First-principles data

When Sb on the As site (site 4 of 4) in In3GaAs4 (R3m) (1 in 16) is calculated with r²SCAN, the a is 4.266 Å, the unit-cell edge length c is 41.87 Å, the ⟨d⟩ from the doped site to its 4 NNs is 2.706 Å and the volumetric strain based on volume per atom is 1.566 %.
We ran revPBE on SnGe (R-3m) and found that its average DOS within approximately ±0.4 eV of the Fermi level is 0.061 states/eV per atom.